When rhombohedral Ag$_2$Cu$_3$Al$_3$ (space group R32) is calculated with HSE06 (remark: without LO-TO splitting), the highest optical phonon frequency at Γ is 331 cm-1.
We ran r²SCAN on rhombohedral ordered Hg$_{0.25}$Mg$_{0.75}$S$_{0.5}$Te$_{0.5}$ (space group R3m) (remark: without LO-TO splitting) and found that its highest optical phonon frequency at Γ is 366 cm-1.
We ran PBEsol on tetragonal LiCa$_2$BiO (space group P4/mmm) (remark: without LO-TO splitting) and found that its highest optical phonon frequency at Γ is 309 cm-1.
When Ga3Al3B2P8 (space group R3m) is calculated with r²SCAN (remark: without LO-TO splitting), the highest optical phonon frequency at Γ is 757 cm-1.
We ran r²SCAN on trigonal BaCu$_2$GeS$_4$ (space group P3$_1$21) (remark: without LO-TO splitting) and found that its highest optical phonon frequency at Γ is 389 cm-1.
We ran PBEsol on Hg2SnGeP4 (space group I-4) (on the lattice of Hg2SnSiP4) (remark: without LO-TO splitting) and found that its highest optical phonon frequency at Γ is 373 cm-1.
When monoclinic Sn$_2$Pb$_3$Se$_6$ (space group C2) (with the lattice vectors of Sn$_2$Ge$_3$Se$_6$) is calculated with r²SCAN (remark: without LO-TO splitting), the highest optical phonon frequency at Γ is 195 cm-1.
When tetragonal YCoAl$_5$ (space group P4/mmm) (uniaxial strain ε = +1% along [100]) is calculated with r²SCAN (remark: without LO-TO splitting), the highest optical phonon frequency at Γ is 398 cm-1.
When ScTiNO2 (space group I212121) is calculated with r2SCAN+D3(BJ) (remark: without LO-TO splitting), the highest optical phonon frequency at Γ is 888 cm-1.
When cubic Cs$_2$KSbF$_6$ (space group Fm$\bar{3}$m) is calculated with PBEsol (remark: without LO-TO splitting), the highest optical phonon frequency at Γ is 457 cm-1.
We ran PBEsol on monoclinic VNi (space group P2$_1$/m) (uniaxial strain ε = -1.6% along [010]) (remark: without LO-TO splitting) and found that its highest optical phonon frequency at Γ is 318 cm-1.
When rhombohedral ordered CdBeS$_{1.5}$Se$_{0.5}$ (space group R3m) is calculated with r²SCAN (remark: without LO-TO splitting), the highest optical phonon frequency at Γ is 614 cm-1.
We ran r²SCAN on tetragonal GaAl$_2$PAs$_2$ (space group I$\bar{4}$m2) (uniaxial strain ε = +2% along [001]) (remark: without LO-TO splitting) and found that its highest optical phonon frequency at Γ is 422 cm-1.
When Ca2YS3 (space group P-3m1) (+3% uniaxial strain along [0001], other dimensions held) is calculated with HSE06 (remark: without LO-TO splitting), the highest optical phonon frequency at Γ is 298 cm-1.
When SrGeTa2O8 (space group C2/m) (on the lattice of SrGeV2O8) is calculated with r²SCAN (remark: without LO-TO splitting), the highest optical phonon frequency at Γ is 941 cm-1.
We ran PET-MAD-S 1.6 (machine-learned potential) on WC-type zirconium monotelluride (remark: without LO-TO splitting) and found that its highest optical phonon frequency at Γ is 205 cm-1.